Simulation summary

Task: estimate the r2SCAN+rVV10 with HSE06 band edges result for a LaCu2(10-10) [P6/mmm] contact to BPO4(100) [I-4] (remark: this method failed a lab check: a barrier's change between two metals on one substrate).
Answer: electron barrier 4.15 eV and hole barrier 5.48 eV